compound & system & functional & remark & ¹⁷O QCC (C_Q) [MHz] & asymmetry parameter η of the electric field gradient tensor \\
\hline
amorphous phase of InGaZnO$_{4}$ (270 K/ps quench) & O atom (bonded to 3 In; to 2 In and 1 Ga without the defect; 2.54 Å from the defect) at interstitial H (charge -1; as a hydroxyl; nearest metals Zn at 2.6 Å, Zn at 2.7 Å, Zn at 2.8 Å, In at 2.9 Å and In at 3.3 Å) & DFT-r2SCAN & such values missed their lab check; a learned potential made the glass; metals trap two of the electrons, and in HSE06 such forms are almost never as stable as charge +1; includes a lasting rearrangement of the glass & 5.09 & 0.34 \\